First-principles data

Q: What does HSE06 on r2SCAN geometries give for a Zn atom (with a share of the trapped electrons; neighbours O at 1.96, 2.03 and 2.05 Å; nearest metal In at 2.67 Å; 1.94 Å from the defect) at an O vacancy holding one H (charge -1; as H on metal; the missing O was bonded to 1 In, 1 Ga and 1 Zn; nearest metals In at 1.8 Å, Zn at 1.9 Å, Ga at 2.1 Å, In at 2.7 Å and In at 3.5 Å) in amorphous InGaZnO4 (remark: such values missed their lab check; a learned potential made the glass; it may ionize in a larger cell; metals trap two of the electrons, and in HSE06 such forms are almost never as stable as charge +1)?
A: The quadrupole coupling C_Q of ⁶⁷Zn is 31.6 MHz and the field-gradient asymmetry η is 0.17.